Task: estimate the r2SCAN result for BiNb₂Pd₉ [P4/mmm].
Answer: Drude plasma energy ħΩ_p 2.65 eV, Fermi-surface rms average of v_F 2.62 ×10⁵ m/s, ρλ 22.4 ×10⁻¹⁶ Ω m², minimum unscreened plasma frequency 1.97 eV, ω_p,max 2.93 eV and electrical resistivity times electron mean free path (ρ·λ) for transport along the best axis 18.6 ×10⁻¹⁶ Ω m²